First-principles data

As2SSe2 in R-3m; rev-vdW-DF2; lowest optical phonon at the zone centre (negative if imaginary): 61.13 cm⁻¹
Mn3Ni6PdPt2 in Pmm2; SevenNet-l3i5 (machine-learned potential); lowest optical phonon at the zone centre (negative if imaginary): 65.27 cm⁻¹
AgS2Sc in P3m1; MACE-MPA-0 (machine-learned potential); lowest optical phonon at the zone centre (negative if imaginary): 49.78 cm⁻¹
Se4TaV in P2/c; r2SCAN (remark: doubtful); lowest optical phonon at the zone centre (negative if imaginary): -130.2 cm⁻¹